Computed values

Compound; Space group; Theory; Result
SrSiF6; No. 225; PBE0; theoretical band gap 10.1 eV
MnFeBO4; No. 62; r2SCAN meta-GGA; "largest local moment 3.97 Bohr magnetons; spontaneous magnetization 0.00 T; E(lowest non-FM order) − E(FM) -196 meV per magnetic atom"
RbPdHg3; No. 194; r2SCAN+rVV10; formation energy from the elements -0.2 eV atom⁻¹
BeHF; No. 81; HSE06 hybrid DFT; theoretical band gap 8.1 eV
Zr5Pb3B; P63/mcm; DFT (PBEsol); "density 9.73 g/cm3; N(E_F) 0.54 per eV per atom"
OsSbO4; No. 15; r2SCAN meta-GGA; theoretical direct band gap 0.36 eV
KTaSiS5; P-1; r2SCAN+rVV10; formation energy from the elements -1.1 eV atom⁻¹
NaSr3Zn5; No. 43; r2SCAN meta-GGA; net magnetic moment μ 0.0 μ_B/atom